Calculated properties

When rock-salt NbC (biaxial ε∥ = -0.8%, (001) plane) is calculated with SevenNet-0 (machine-learned potential) (remark: without LO-TO splitting), the top zone-centre optical mode is 412 cm-1. In experiments on unstrained NbC (Fm-3m), the zone-centre TO phonon is 17 THz (zone-centre optical mode, TO and LO not distinguished).

We ran MACE-MPA-0 (machine-learned potential) on monoclinic HfZrGe2O8 in C2/m, no. 12 (remark: without LO-TO splitting) and found that its top zone-centre optical mode is 751 cm-1.

We ran SevenNet-0 (machine-learned potential) on orthorhombic KTiSn2O6 in Amm2, no. 38 (remark: without LO-TO splitting) and found that its top zone-centre optical mode is 762 cm-1.

When hexagonal SnSSe in P6_3mc, no. 186 (biaxial ε∥ = +0.8%, (0001) plane) is calculated with PBE+D3(BJ) (remark: without LO-TO splitting), the top zone-centre optical mode is 310 cm-1.

We ran PET-OMat-S (machine-learned potential) on monoclinic TiMo2NbO8 in C2/m, no. 12 (remark: not the ground state; without LO-TO splitting) and found that its top zone-centre optical mode is 744 cm-1.

We ran CHGNet 0.3.0+D3(BJ) (machine-learned potential) on orthorhombic Sc2AlN3 in Immm, no. 71 (biaxial ε∥ = -3%, (001) plane) (remark: without LO-TO splitting) and found that its top zone-centre optical mode is 595 cm-1.

We ran DFT-PBEsol on trigonal GaAlAsSb in P3m1, no. 156 (remark: without LO-TO splitting) and found that its top zone-centre optical mode is 353 cm-1.

When orthorhombic TiNbRu4PtAl3 in Amm2, no. 38 is calculated with PET-OMat-S (machine-learned potential) (remark: without LO-TO splitting), the top zone-centre optical mode is 334 cm-1.